Simulation summary

a-SiO2 slab with 4.1 surface OH per nm², tricarbonyl(1,3-cyclohexadiene)ruthenium adsorbed on a full inhibitor layer of acetic acid (bound by AcOH + OH* → C2H3O2* + H2O; 3.4 per nm²), in-plane cell area 1.45 nm²; rev-vdW-DF2//r2SCAN+rVV10 (remark: not checked against measurements; one patch of a glass that a learned potential made; the slab has a lower form); molecular E_ads, negative for exothermic adsorption: -0.63 eV